First-principles data

Within r²SCAN, tetragonal CoRuGa2 (P4/mmm) is found to have a Co-site V_zz of -2.13 ×10²¹ V/m², an asymmetry parameter η of the Co EFG tensor of 0.64, an absolute value of the nuclear quadrupole coupling constant of cobalt of 21.6 MHz, a frequency of the uppermost Co NQR line of 4.44 MHz, a Ru-site V_zz of -1.79 ×10²¹ V/m² and an asymmetry parameter η of the Ru EFG tensor of 0.63.

Within r²SCAN, orthorhombic Mg14CoGa (Amm2) is found to have a magnetization M of 0.00 μ_B/atom.

Within r²SCAN, rhombohedral NdZnPO (R-3m) is found to have an average QTAIM charge of Nd of 2.06 e, an average QTAIM charge of Zn of 0.66 e, an average QTAIM charge of P of -1.31 e and an average QTAIM charge of O of -1.41 e.

Within r2SCAN+rVV10, monoclinic Tl3Cd2NpSe6 (C2/m) is found to have a volume of 27.0 A^3/atom.

Within r²SCAN, rhombohedral Rb3TeO3F3 (R3) is found to have a nearest-neighbour bond length d(Te–O) of 1.83 angstrom, a nearest-neighbour bond length d(Te–F) of 2.02 angstrom, a nearest-neighbour bond length d(Rb–O) of 2.70 angstrom and a nearest-neighbour bond length d(Rb–F) of 2.75 angstrom.

tetragonal Pd7AuAs2 (I4/mmm) was studied in r²SCAN, where its formation energy equals -0.29 eV per atom.

trigonal K3SrNp2O9 (P3m1) was studied in r2SCAN+U, where its volume equals 16.5 A^3/atom.

Within r²SCAN, hexagonal MoCrP (P-62m) is found to have a molybdenum 4d occupation number per atom of 5.4, a centroid of the occupied Mo 4d PDOS (E_F = 0) of -3.17 eV, a chromium 3d occupation number per atom of 5.2, a centroid of the occupied Cr 3d PDOS (E_F = 0) of -2.43 eV, a phosphorus 3p occupation number per atom of 3.5 and a centroid of the occupied P 3p PDOS (E_F = 0) of -5.61 eV.

Within r²SCAN, hexagonal Fe6BP2 (P-62m) is found to have a magnetization M of 1.36 μ_B/atom.

Within r2SCAN+rVV10, monoclinic Bi2ZnSe4 (C2/m) is found to have a K_0 of 36 GPa.

MgZr4Zn (P4/mmm) was studied in r²SCAN, where its bare conduction-electron plasma energy E_p equals 3.36 eV, its smallest principal Drude plasma energy ħω_p equals 2.72 eV, its lowest plasmon energy equals 15.10 eV, its localised surface plasmon Q factor (−ε_1/ε_2) for 633 nm light equals 0.12, its α_s (opaque sample) equals 41 % and its VLT (10 nm film) equals 20 %.

AgAlGe2O6 (C2/c) was studied in r²SCAN, where its nearest-neighbour bond length d(Ge–O) equals 1.71 angstrom, its nearest-neighbour bond length d(Al–O) equals 1.73 angstrom and its nearest-neighbour bond length d(Ag–O) equals 2.26 angstrom.

C7H6O2S5 (P21) was studied in r²SCAN, where its non-SOC r2SCAN band gap equals 2.21 eV.

Within r²SCAN, Sc2Co3Cu4 (Fmmm) is found to have a magnetization M of 0.00 μ_B/atom.

Within r2SCAN+rVV10, RbSbOSe (Cc) is found to have a conduction-band density-of-states effective mass of 1.5 m0, an effective conduction band density of states (300 K) of 4.7e+19 per cm³, an energy offset of the second conduction band from the first of 0.33 eV, a hole mass of 1.4 m0, a DOS effective mass m*_DOS (holes) of 3.4 m0 and a valence band effective density of states N_v at room temperature of 1.6e+20 per cm³.

Within r2SCAN+rVV10, orthorhombic Sr2Bi4Sb (Fmmm) is found to have a bismuth 6s occupation number per atom of 1.9, a centroid of the occupied Bi 6s PDOS (E_F = 0) of -10.75 eV, a bismuth 6p occupation number per atom of 3.6, a centroid of the occupied Bi 6p PDOS (E_F = 0) of -2.33 eV, an antimony 5s occupation number per atom of 1.9 and a centroid of the occupied Sb 5s PDOS (E_F = 0) of -9.04 eV.